DFT (PBEsol) predicts that monoclinic Mg6Ga3Si2Ge (C2) (under biaxial strain of -0.8% in the (001) plane) has a DOS near E_F (about ±0.4 eV) of 0.228 states/eV per atom, a strain energy per atom of 1.027 meV/atom and an average in-plane stress (σ_xx + σ_yy)/2 (tensile > 0) of -1.109 GPa.
DFT-LDA predicts that monoclinic Tl2In3Br3I2 (C2/m) has a cell volume per atom of 35.1 Å³/atom.
r2SCAN meta-GGA predicts that orthorhombic CuPb2P3 (Imm2) has a formation enthalpy of 0.10 eV per atom.
CHGNet 0.3.0 (machine-learned potential) predicts that Pd8TeS (P-4) (-1.6% biaxial strain in the (001) plane) has a lowest optical-branch frequency at the BZ center (negative for an imaginary mode) of 33.55 1/cm.
PBEsol+D3(BJ) gives monoclinic K3Ag2AuCl6 (C2/m) (remark: doubtful: it includes the strain energy of another functional's geometry) a ΔH_mix relative to KAuCl2 (C2/m) and KAgCl2 (C2/m) of -1.547 meV/atom.
rigid-ion Morse (force field) predicts that rhombohedral Sc2ZnO4 (R3m) (remark: without LO-TO splitting) has a highest optical phonon frequency at Γ of 882 1/cm.
DFT (PBEsol) gives trigonal RbSnInCl6 (P312) a compression modulus of 13 GPa.
SCAN0 gives monoclinic InGaAlSb2As (Cc) a theoretical band gap E_g of 1.81 eV.